Computed values

Crystal, Symmetry, Case, Method, Remark, Result
Be2Zn2TeSe3, Pm, -, PET-MAD-S 1.6+D3(BJ) (machine-learned potential), -, vt (polycrystal) 2.684 km/s; Debye temperature derived from elastic moduli 322.9 K
MgCdHf2Ti2O10, Cm, -, DD-RSH-CAM, -, onset of the high-absorption region (α ≥ 10/μm) 6.539 eV; reflectance at 589 nm 9.526 %; index of refraction at 589 nm 1.893; extinction coefficient at 589 nm 0.000; index of refraction at 193 nm 2.533; extinction coefficient at 193 nm 0.051
trigonal Cu2IrMg3, P-3m1, "neutral point defect V_Ir, relative to the pure elements, supercell of 48 atoms", mBEEF, doubtful: it includes the strain energy of another functional's geometry, defect formation energy 0.8 eV
monoclinic Li2O3Pb, C2/c, "(010) facet, thickness t = 13.9 Å", r2SCAN, -, electron affinity (EA) 4.1 eV
trigonal Al2Mg3Pd4, P-3m1, -, AM05, -, DOS within ~0.4 eV of EF 0.378 states/eV per atom
tetragonal MgPd3Sc2, P4/mmm, "neutral point defect V_Sc, relative to the pure elements, supercell of 24 atoms", OFR2, doubtful, defect formation energy 2.7 eV
rhombohedral NbO6Pb2Zr, R3m, "point defect Bi_Pb (site 1 of 2), substitution level 1/8", r2SCAN, "doubtful: a missing or small moment may come from starting with too little spin, or none", DOS within ~0.4 eV of EF 0.142 states/eV per atom
Ga4N3P, R3m, "(11-20) surface, 6.7 Å film", HSE06, -, electron affinity (EA) 3.8 eV
Ti4AuZn, P4/mmm, -, HSE06, doubtful: it includes the strain energy of another functional's geometry, E_form -0.3 eV per atom
LiHAlPO5, P-1, "neutral Al vacancy (site 2 of 2), 36-atom cell", r2SCAN+rVV10, "doubtful: differences from other cells or methods may come from unequal k-meshes, smearings or other settings", maximum atom-resolved spin moment 0.411 μ_B
monoclinic AlCoNiPt, Cm, "point defect Sn_Al, substitution level 1/9", r2SCAN, -, a-axis length 4.734 Å; unit-cell parameter b 2.733 Å; cell parameter along the c axis 8.247 Å; average nearest-neighbor distance at the 12-coordinate dopant site 2.736 Å; volume change per atom 1.770 %
triclinic Cd2O7P2, P-1, "neutral point defect V_P (site 2 of 2), relative to the pure elements, supercell of 44 atoms", r2SCAN, -, defect formation energy 11.6 eV
trigonal Cl6CsInZn, P312, "(11-20) facet, thickness t = 9.7 Å", HSEsol, -, computed Eg (direct) 4.865 eV
tetragonal AuCa2Mg, P4/mmm, "(110) facet, thickness t = 7.6 Å", HSE06, -, computed band gap Eg 0.0 eV
hexagonal AlN2RuTi4, P-6m2, -, PET-OMAD-S (machine-learned potential), without LO-TO splitting, top zone-centre optical mode 602 cm^-1
Zr2AgIn, P4/mmm, -, r2SCAN+SOC, -, DOS within ~0.4 eV of EF 0.763 states/eV per atom
tetragonal C2HfTa, P4/nmm, "(110) facet, thickness t = 4.5 Å", HSE06, -, DOS within ~0.2 eV of EF 0.236 states/eV per atom
GeSi2N4, P21/m, "In substituting for Si (site 1 of 2), 1 in 8", PBEsol, "doubtful: the moment doesn't fit the electron count, so bands are partly filled on this k-mesh", total magnetic moment per cell 0.695 μ_B; maximum atom-resolved spin moment 0.137 μ_B
Y2GeO5, C2/c, "Si substituting for O (site 5 of 5), 1 in 20", GW (G0W0 from r2SCAN), -, computed energy gap between occupied and unoccupied states 2.623 eV
PbSn3SeS3, Cm, -, SOGGA, doubtful: it includes the strain energy of another functional's geometry, E_form -0.5 eV per atom
RhZn15, P312, "neutral Zn vacancy (site 1 of 5), 48-atom cell, Rh-rich", r2SCAN, -, defect formation energy 0.2 eV
tetragonal NiTi2, I4/mmm, "(001) facet, thickness t = 14.4 Å", LDA, doubtful, E_vac − EF 4.1 eV
Ti2InN, P63/mmc, "(10-10) surface, 5.3 Å film", SevenNet-l3i5 (machine-learned potential), -, specific surface energy 1.5 J/m²
tetragonal Br7Mn2Rb3, I4/mmm, "(001) facet, thickness t = 13.6 Å", HSE06, not the ground state, E_vac − E_VBM 5.5 eV